DFT results

compound & case & functional & remark & result \\
\hline
a-InGaZnO₄ obtained at a quenching rate of 3 K ps⁻¹ & O atom (neighbours Ga at 1.81 Å (which has 4 O), Ga at 1.84 Å (4 O), Zn at 1.92 Å (4 O)), defect-free, melt-quenched sample 4, broadened by 1 eV, energy scale aligned to the experimental peak of ZnO & r2SCAN with a full core hole & not checked against measurements; a learned potential made the glass & absolute height of the 1st of 3 peaks in the oxygen K-edge absorption spectrum 1.13 Mb; O K-edge XAS intensity at the top of peak 2 of 3 (as a cross section) 0.82 Mb; O K-edge XAS peak height (absolute cross section, 3rd of 3 peaks) 0.43 Mb \\
wurtzite AlN:Hf with 6.25% cation-site substitution and 2.08% of cation sites vacant for charge compensation & (0001) layer biaxially strained by 0%, one Al₄₄Hf₃N₄₈ quasirandom cell, no configurational averaging & PBEsol & not checked against measurements & a-axis lattice parameter 3.147 Å; c 5.001 Å \\
gas-phase ion-pair formation e⁻ + GaMe(OH)2 → Ga(OH)2⁻ + CH3⁺ + e⁻ & - & PBE0-D3(BJ)//ωB97X-D3(BJ) & not checked against measurements & minimum energy thermochemically required for the reaction at 0 K 11.18 eV \\
reaction in water of the HF₂⁻ anion with the silicon nitride model compound Si(NH₂)₂(OH)-NHSiH₃ to break the Si–N bond & 3 extra explicit H2O, [etchant] = 1 M, associative alternative to the lowest pathway found & LC-ωPBE-D3(BJ)/SMD//B3LYP-D4 & this method missed its lab check; ωB97M-V's Si-N barriers are far below those from measured etch rates & Δ‡G at 25 °C (greatest increase from the reactants or any preceding local minimum) 83.1 kJ/mol \\
initially bare AlN(10-10), after adsorbing 13.0 Cl per nm² & 0.93 nm² cell & r2SCAN+rVV10 & a rebuilt layer, which a real surface needn't reach & initial mean Bader charge of surface N later bonded to 1 added Cl -2.42 e; final-state mean Bader charge of surface nitrogen bonded to 1 added Cl -1.68 e; average backbond length to Al before the modification for surface N bound to 1 of the added Cl (intact backbonds only) 1.804 Å; mean N–Al back-bond length after modification, intact back bonds of surface N bonded to 1 added Cl 1.917 Å \\
Si substituted for Al at the (211) twin boundary of θ-phase CuAl₂ & one solute per 0.74 nm² of boundary area & r²SCAN & not checked against measurements & free-surface minus interface segregation energy per solute atom (Rice-Wang, negative = embrittling), with the most stable site on either fracture surface -0.07 eV; change in work of separation per unit area (solute at its most stable site on either fracture surface) -0.02 J m⁻²; fracture-surface segregation energy, lowest over the sites of both surfaces, relative to substitutional solute in bulk CuAl₂ (negative = attractive) -0.17 eV \\
GeH₄ adsorbed on an amorphous Si₃N₄ surface carrying 4.3 NH₂ and 4.3 NH groups per nm² & adsorbed without dissociation, 0.86/nm² & r2SCAN+rVV10 & not checked against measurements; one small patch, and a learned potential made the glass; the surface is metastable, as it has a lower form & electronic adsorption energy ΔE_ads, exothermic negative -0.33 eV \\
pristine Ru(0001) slab & band of the in-plane vibration of H bonded to three Ru (the lower in wavenumber of 2 such; one mode per cell) at the reacting site after the step NH3 → NH2* + H* (NH3 dissociates at a bond to H), cell area 1.0 nm² & r2SCAN+rVV10 & such values missed their lab check in r2SCAN+rVV10; the product may have lower forms & harmonic wavenumber 805 1/cm; vibrational wavenumber in the harmonic approximation with hydrogen exchanged for deuterium 571 1/cm \\